Computed values

Compound; Symmetry; System; Theory; Sensitivity of the electrical resistivity to a factor-of-ten decrease in the assumed scattering rate [%]; Paramagnetic PF (DMFT, 600 K) [μW/(cm K²)]; Electronic contribution to the thermal conductivity of the paramagnetic phase at 600 K (DMFT) [W/m·K]
Fe2Mn2PS3; Amm2; u: 9.0, double counting: fixed, bands: r2scan, kelvin: 600; r2SCAN+DMFT at 600 K with U = 9 eV and a fixed double counting; 2; 0.2; 3.2